r²SCAN+rVV10 predicts that a C atom (in C8H10O2Ru; bonded to 3 C and Ru; one of 2 alike) of reacted tricarbonyl(2,3-dimethylbutadiene)ruthenium (split into C8H10O2Ru (on Al and Ru) and CO (on Ru)) on clean RuAl(110) slab (surface coverage 1.00 nm⁻²) (remark: other products may be lower) has a shortest C–C bond length of 1.41 Å, a C-C bond length (max) of 1.50 Å, a C-Ru bond distance of 2.21 Å and a height above the topmost non-hydrogen atom of the adsorbate-free surface of 4.2 Å. harmonic transition-state theory on RPBE//rev-vdW-DF2 predicts that formation of cyclo[CH$_{2}$CH$_{2}$CH$_{2}$CH$_{2}$CH]* and H* from cyclo[CH$_{2}$CH$_{2}$CH$_{2}$CH$_{2}$CH$_{2}$]* on the CoAl(110) facet with Al/Co termination has a log10 of the reverse reaction rate per site in s⁻¹ at unit coverages and 300 °C of 8.9 and a log10 of the reactive sticking probability at 300 °C of -13.0. r²SCAN + Boltzmann transport with a constant relaxation time predicts that Pt$_{5}$AgP [P4/mmm, no. 123] (crystal structure from r2SCAN) (remark: this method missed its lab check on Hall coefficients for a constant mean free path; the lattice has imaginary phonons at 295 K in one or more functionals; the mean Hall coefficient's sign depends on the scattering that is assumed) has a weak-field ordinary Hall coefficient at 295 K with the magnetic field along the a axis of -0.235 ×10⁻¹⁰ m³/C, an ordinary part of the weak-field Hall coefficient at 295 K for H//c (R$_{H}$ < 0 if electron-like) of -1.22 ×10⁻¹⁰ m³/C and a direction-averaged initial slope dρ_H/dB of the ordinary Hall resistivity at 295 K (negative if electron-like) of -0.562 ×10⁻¹⁰ m³/C. ωB97M-V//ωB97X-D3(BJ) predicts that the Fe⁺ + Br⁻ ion-pair channel in gas-phase electron–FeBr collisions (remark: not checked against measurements; a ground state's spin is unsure) has a thermodynamic threshold energy at 0 K of 7.49 eV.